derived from HSE06, and from the study of doping limits (r²SCAN, against HSE06's band edges) run on NbBa2N3 (C2/c, no. 15) finished: span between the two doping limits = 2.60 eV
derived from HSE06, and from the study of doping limits (r²SCAN, against HSE06's band edges) run on CuHg2GaTe4 (I-42m) finished: span between the two doping limits = 0.53 eV
derived from HSE06, and from the study of doping limits (r²SCAN+rVV10, against HSE06's band edges) run on zinc-blende AlAs (F-43m, no. 216) finished: span between the two doping limits = 2.98 eV
derived from HSE06, and from the study of doping limits (r²SCAN+rVV10, against HSE06's band edges) run on Cu2HgSnTe2Se2 (C2) finished: span between the two doping limits = 0.43 eV
derived from HSE06, and from the study of doping limits (r²SCAN+rVV10, against HSE06's band edges) run on Cd2HgMgS4 (I-42m, no. 121) finished: span between the two doping limits = 2.06 eV
derived from HSE06, and from the study of doping limits (r²SCAN, against HSE06's band edges) run on SnZn2SiAs4 (I-4, no. 82) finished: span between the two doping limits = 1.37 eV
derived from HSE06, and from the study of doping limits (r²SCAN, against HSE06's band edges) run on MoZn3N4 (Pmn21, no. 31) finished: span between the two doping limits = 2.29 eV
derived from HSE06, and from the study of doping limits (r²SCAN, against HSE06's band edges) run on cubic BaSnO3 (Pm-3m) finished: span between the two doping limits = 3.50 eV
derived from HSE06, and from the study of doping limits (r²SCAN, against HSE06's band edges) run on CaSr5O6 (C2/m, no. 12) finished: span between the two doping limits = 4.84 eV
derived from HSE06, and from the study of doping limits (r²SCAN+rVV10, against HSE06's band edges) run on spinel MgY2Te4 finished: span between the two doping limits = 2.04 eV
derived from HSE06, and from the study of doping limits (r²SCAN, against HSE06's band edges) run on Ag2CdSiS4 (Pmn21) finished: span between the two doping limits = 1.19 eV
derived from HSE06, and from the study of doping limits (r²SCAN+rVV10, against HSE06's band edges) run on Mg2SrAs2 (P-3m1, no. 164) finished: span between the two doping limits = 2.59 eV
derived from HSE06, and from the study of doping limits (r²SCAN, against HSE06's band edges) run on InGeO3 (P-31m) finished: span between the two doping limits = 2.11 eV
derived from HSE06, and from the study of doping limits (r²SCAN+rVV10, against HSE06's band edges) run on Ag2CdSnTe4 (I-42m) finished: span between the two doping limits = 0.40 eV
derived from HSE06, and from the study of doping limits (r²SCAN+rVV10, against HSE06's band edges) run on ZnIn2GeN4 (Pc) finished: span between the two doping limits = 1.63 eV
derived from HSE06, and from the study of doping limits (r²SCAN+rVV10, against HSE06's band edges) run on hexagonal Ge2Sb2Te5 (P-3m1) finished: span between the two doping limits = -0.02 eV
derived from HSE06, and from the study of doping limits (r²SCAN, against HSE06's band edges) run on CdAsP (Pna21) finished: span between the two doping limits = 2.13 eV
derived from HSE06, and from the study of doping limits (r²SCAN+rVV10, against HSE06's band edges) run on VZn2N3 (Cmc21, no. 36) finished: span between the two doping limits = 1.74 eV
derived from HSE06, and from the study of doping limits (r²SCAN, against HSE06's band edges) run on chalcopyrite ZnSiAs2 finished: span between the two doping limits = 1.71 eV
derived from HSE06, and from the study of doping limits (r²SCAN, against HSE06's band edges) run on RhPS (P213, no. 198) finished: span between the two doping limits = 2.35 eV
derived from HSE06, and from the study of doping limits (r²SCAN, against HSE06's band edges) run on BeMgSi2P4 (I-4, no. 82) finished: span between the two doping limits = 1.37 eV
derived from HSE06, and from the study of doping limits (r²SCAN, against HSE06's band edges) run on In2SeS2 (P61, no. 169) finished: span between the two doping limits = 1.91 eV
derived from HSE06, and from the study of doping limits (r²SCAN, against HSE06's band edges) run on In2CuAsTe2 (I-4m2, no. 119) finished: span between the two doping limits = 0.87 eV
derived from HSE06, and from the study of doping limits (r²SCAN, against HSE06's band edges) run on AlInCu2SeS3 (P1, no. 1) finished: span between the two doping limits = 1.62 eV